First-principles data

Q: What does LDA give for Sc- and H-doped o-ZrO$_2$ (Pca2₁), Sc on 6.25% of cation sites and H on 3.12% of anion sites (stress-free, one quasi-random Zr30Sc2O62H2 cell) (remark: not checked against measurements)?
A: The lattice constant a is 5.201 Å, the lattice constant b is 5.012 Å and the lattice constant c is 5.033 Å.

Task: estimate the r2SCAN+rVV10 result for zinc blende AlN with Ga on 16.7% of the cation sites and La on 16.7% of the cation sites (stress-free, one quasi-random Al32Ga8La8N48 cell) (remark: not checked against measurements).
Answer: lattice constant a 4.574 Å

Task: estimate the LDA result for the Ruddlesden-Popper phase Sr$_5$Ti$_4$O$_{13}$ with 2 Ca substituted for Sr in a cell of 2 formula units (lowest arrangement found, stress-free, space group Cc, the ideal Ruddlesden-Popper cell's axes a ≤ b) (remark: not checked against measurements).
Answer: lattice constant a 3.853 Å, lattice constant b 3.853 Å, lattice constant c 34.954 Å, volume per formula unit 259.40 Å³, mean bond angle at the anions that join octahedra 169.8 degrees and largest deviation of a cell angle from 90° 0.3 degrees

When VN (Fm-3m) is measured, a = 4.14 Å (fcc, 298 K).
Q: What does r²SCAN give for VN (Fm$\bar{3}$m) (remark: in r2SCAN the structure is unstable, or nearly so, even before it's strained)?
A: The lattice constant a is 4.099 Å.

Task: estimate the r2SCAN+rVV10 result for perovskite BaZrO3 with 1 Na for Ba and 1 F for O in 8 formula units (lowest arrangement found, stress-free, space group Amm2, pseudocubic axes a ≤ b ≤ c) (remark: not checked against measurements).
Answer: lattice constant a 4.177 Å, lattice constant b 4.177 Å, lattice constant c 4.200 Å, volume per formula unit 73.29 Å³ and mean bond angle at the anions that join octahedra 172.8 degrees

Q: What does r2SCAN+rVV10 give for layered hexagonal (held flat) Al0.67Sc0.33N with C on 4.17% of the anion sites and O on 4.17% of the anion sites (stress-free, one quasi-random Al32Sc16C2N44O2 cell) (remark: not checked against measurements)?
A: The lattice constant a is 3.423 Å and the lattice constant c is 4.326 Å.

Q: What does r2SCAN+rVV10 give for (Be, Ti)-codoped GaN in the rocksalt structure (16.7% and 16.7% of cation sites, respectively) (stress-free, one quasi-random Ga32Be8Ti8N48 cell) (remark: not checked against measurements)?
A: The lattice constant a is 4.206 Å.

Q: What does LDA give for polar orthorhombic (Pca21) ZrO$_2$ with Ba on 6.25% of the cation sites and Nb on 12.5% of the cation sites (stress-free, one quasi-random Zr26Nb4Ba2O64 cell) (remark: not checked against measurements)?
A: The lattice constant a is 5.243 Å, the lattice constant b is 5.051 Å and the lattice constant c is 5.049 Å.

Q: What does r2SCAN+rVV10 give for (Li, Ta)-codoped GaN in the rocksalt structure (4.17% and 4.17% of cation sites, respectively) (stress-free, one quasi-random Ga44Li2Ta2N48 cell) (remark: not checked against measurements)?
A: The lattice constant a is 4.226 Å.

Q: What does r²SCAN give for zinc blende Al0.75Sc0.25N with As on 2.08% of the anion sites (stress-free, one quasi-random Al36Sc12N47As cell) (remark: not checked against measurements)?
A: The lattice constant a is 4.521 Å.